hydroxylated α-Al2O3(0001) surface with 5.1 terminal and 5.1 bridging OH groups per nm², N atom (in C9H24HfN3; bonded to 2 C and Hf; one of 3 alike) of the adsorbed product of the step O-H* + Hf(NEtMe)4 → O-Hf(NEtMe)3* + HNEtMe, coverage 0.73 per nm² by PBEsol ΔSCF on r2SCAN+rVV10 geometries (remark: not checked against measurements; the product may have lower forms) => core-level N 1s binding-energy shift (relative to N bonded to 2 C and Hf in gaseous Hf(NEtMe)4) -0.37 eV